With r2SCAN+rVV10 on rescaled r2SCAN geometries, we obtain for the V_Ru–Ar complex in Ru2Al3 [I4/mmm, tetragonal] (9 Al and 5 Ru around the argon atom) (remark: not checked against measurements; the small cell strains the interstitial, raising its energy) a binding energy of interstitial Ar to the vacancy (positive if they attract, without zero-point energy) of 5.04 eV and a binding energy of interstitial Ar to the vacancy (positive if they attract, with zero-point energy from r2SCAN) of 5.06 eV.